Computed values

According to r²SCAN, a neutral H interstitial in VGe3 (Pm-3n) (32-atom cell) has a density of states N(E) averaged over approximately EF ± 0.4 eV of 0.477 states/eV per atom, a spin polarization P close to the Fermi level of -14.02 %, a M_tot per cell of 13.98 Bohr magnetons and a largest atomic spin magnetic moment of 1.667 Bohr magnetons.

At the PBEsol level, Li₃Pb intermetallic (Fm3̄m) shows a density of states N(E) averaged over approximately EF ± 0.4 eV of 0.333 states/eV per atom.

At the PBEsol level, Hf₄C₃N (Pm3̄m) shows a density of states N(E) averaged over approximately EF ± 0.4 eV of 0.189 states/eV per atom.

At the PBE level, rock-salt TiN (Fm-3m) shows a density of states N(E) averaged over approximately EF ± 0.4 eV of 0.400 states/eV per atom.

At the r²SCAN level, neutral V_{Te} (site 1 of 2) in indium gallium telluride In₂GaTe₃ (Immm) (30 atoms per supercell) shows a density of states N(E) averaged over approximately EF ± 0.4 eV of 0.412 states/eV per atom.

At the GFN1-xTB (tight binding) level, Sn_{As} (site 2 of 2) in B₅N₃As₂ (R3m) (16.7% Sn doping) shows a density of states N(E) averaged over approximately EF ± 0.4 eV of 0.047 states/eV per atom.

At the PBE level, TaTi5C4Si2 (P3m1) shows a density of states N(E) averaged over approximately EF ± 0.4 eV of 0.309 states/eV per atom.

At the r2SCAN+rVV10 level, the tantalum silicide Ta₂Si (I4/mcm) shows a density of states N(E) averaged over approximately EF ± 0.4 eV of 0.539 states/eV per atom.

At the r²SCAN level, a neutral S vacancy (next to 3 Nb) in MoNbS4 (P-6m2) (24-atom cell) shows a density of states N(E) averaged over approximately EF ± 0.4 eV of 0.247 states/eV per atom.

At the r2SCAN+D4 level, the strontium lanthanum copper oxide SrLaCuO₄ (I4mm) shows a density of states N(E) averaged over approximately EF ± 0.4 eV of 0.239 states/eV per atom.

At the LDA (VWN) level, TiPt₂S₂Se₄ (P3m1) shows a density of states N(E) averaged over approximately EF ± 0.4 eV of 0.298 states/eV per atom.

According to RPBE, the (112̄0) surface plane of strontium platinum arsenide SrPtAs (P6₃/mmc) (4.2 Å thick) has a density of states N(E) averaged over approximately EF ± 0.4 eV of 0.567 states/eV per atom.